DFT results

tetragonal TlAg₂AlSe₄ (space group No. 82); r2SCAN+rVV10; electron mass (in the ab plane) 0.093 m_e; electron mass (along c) 0.097 m_e
Mn2RhPd9 (space group P4/mmm); DFT (r2SCAN); nearest neighbours (Mn–Pd) 2.74 Å; nearest neighbours (Pd–Pd) 2.75 Å; nearest neighbours (Rh–Pd) 2.75 Å